| Crystal | Space group | Functional | Formation energy from the elements [eV per atom] |
|---|---|---|---|
| Ca3AuSn2 | P4/mmm | DFT-r2SCAN | -0.7 |